Formula; Space group; System; Theory; Result
SnHfS3; Pnma; -; r2SCAN+rVV10; "highest phonon frequency 338 cm-1; mean phonon frequency 189 cm-1; Debye temperature of the mean phonon frequency 362 K; widest phonon gap 22 cm-1; zero point energy 35.1 meV/atom; isochoric specific heat at 298 K 0.291 J/(g K)"
Tl2Hg2PdCl8; C2/m; -; r2SCAN+rVV10; "rms displacement along one axis at 0 K (Tl) 0.048 Å; rms displacement along one axis at 0 K (Hg) 0.047 Å; rms displacement along one axis at 0 K (Pd) 0.042 Å; rms displacement along one axis at 0 K (Cl) 0.066 Å"
PdF4; Fdd2; at a temperature of 600 K; r²SCAN; "frequency below which heat is carried (50%) 50 cm-1; frequency below which heat is carried (90%) 147 cm-1"
Cr3InMn2Se8; R-3m; -; r2SCAN and HSE06; highest polar longitudinal frequency 281 cm-1